{"compound": "AlGaIn2N4", "space_group": "Cmmm, No. 65", "method": "SevenNet-0 (machine-learned potential)", "formation enthalpy [eV/atom]": -0.1}
{"compound": "Hg2Zn3S4Se", "space_group": "R3m", "method": "HSE06", "remark": "doubtful: it includes the strain energy of another functional's geometry", "formation enthalpy [eV/atom]": -0.6}
{"compound": "KCaBiI6", "space_group": "P312", "method": "PBEsol+D3", "remark": "doubtful: it includes the strain energy of another functional's geometry", "formation enthalpy [eV/atom]": -1.4}
{"compound": "Ag3Rb3Sb2", "space_group": "R-3m, No. 166", "method": "PBEsol", "formation enthalpy [eV/atom]": -0.3}
{"compound": "Y2ScNiCu2Al3", "space_group": "Amm2", "method": "HSE06", "formation enthalpy [eV/atom]": -0.5}
{"compound": "AsBiIn2", "space_group": "I-42d, No. 122", "method": "HSE06", "formation enthalpy [eV/atom]": -0.2}
{"compound": "GaSc4N5", "space_group": "I-4", "method": "LDA", "remark": "doubtful: it includes the strain energy of another functional's geometry", "formation enthalpy [eV/atom]": -1.6}
{"compound": "GaPt2Ti", "space_group": "P6_3/mmc, No. 194", "method": "optB88-vdW", "formation enthalpy [eV/atom]": -0.8}
{"compound": "Ag4GeZn4", "space_group": "I4/mmm, No. 139", "method": "MACE-MPA-0 (machine-learned potential)", "formation enthalpy [eV/atom]": 0.0}
{"compound": "InLa6Pb3", "space_group": "Pmm2, No. 25", "method": "PBEsol", "formation enthalpy [eV/atom]": -0.5}
{"compound": "BaLa2O6Sn", "space_group": "R3, No. 146", "method": "SCAN+rVV10", "formation enthalpy [eV/atom]": -3.1}
{"compound": "AsC2SeZr4", "space_group": "P-6m2, No. 187", "method": "HSE06", "remark": "doubtful: it includes the strain energy of another functional's geometry", "formation enthalpy [eV/atom]": -1.3}